DFT results

Task: estimate the HSE06@PBE result for an atomically thin sheet of Ga2SeS (bilayer, one layer rotated by 180°, S directly above Se) (remark: doubtful).
Answer: E_vac − E_VBM 6.01 eV

Task: estimate the LDA (VWN) result for Ni6MoSn in Pmm2, No. 25 (superlattice with a 1 + 1 repeat).
Answer: mean density of states in a window of roughly ±0.4 eV centred on EF 0.828 states/eV per atom

Q: What does LDA give for a sheet of BiSbSeTe2 (remark: doubtful: it includes the strain energy of another functional's geometry)?
A: The formation enthalpy is -0.19 eV per atom.

Task: estimate the PBE+D3(BJ) result for an atomically thin sheet of MoSTe (bilayer, one layer rotated by 180°, Te directly above S).
Answer: adhesion energy between the two layers 0.384 J/m2

Task: estimate the MS2 result for GaAlIn2P2As2 in P1, No. 1 (superlattice with a 2 + 2 repeat).
Answer: directional harmonic mean hole mass ⟨1/mh*⟩⁻¹ 0.165 m0

Task: estimate the LDA result for CoPtNi in Imm2 (remark: doubtful: it includes the strain energy of another functional's geometry).
Answer: formation enthalpy -0.05 eV per atom

Task: estimate the PET-OMat-S (machine-learned potential) result for CuNiMnIn in P4/nmm (1 + 1 superlattice).
Answer: Voigt–Reuss–Hill shear modulus 31.64 GPa, Hill-averaged Young's modulus 87.14 GPa, Poisson's ratio from the Hill-averaged bulk and shear moduli 0.377, polycrystalline P-wave velocity 4.348 km/s, aggregate shear-wave velocity VS 1.930 km/s and Debye temperature from elastic constants 267.3 K

Q: What does MS2 give for Al2SbAs in P-4m2, No. 115 (superlattice with a 1 + 1 repeat)?
A: The atomic volume is 26.0 Å^3/atom.

Task: estimate the WC result for InAgAu2 in Pmm2, No. 25.
Answer: mean density of states in a window of roughly ±0.4 eV centred on EF 0.253 states/eV per atom

Task: estimate the MACE-MPA-0 (machine-learned potential) result for Cu3NiIr2Co2 in P2, No. 3 (superlattice with a 1 + 1 repeat).
Answer: bulk elastic modulus 196 GPa

Task: estimate the PET-OMat-S (machine-learned potential) result for RuCr2NbCN in Pm, No. 6 (superlattice with a 2 + 2 repeat).
Answer: atomic volume 11.3 Å^3/atom

Task: estimate the r2SCAN+rVV10 result for MnCoPtNi in P4mm.
Answer: total magnetic moment per atom 1.72 μ_B/atom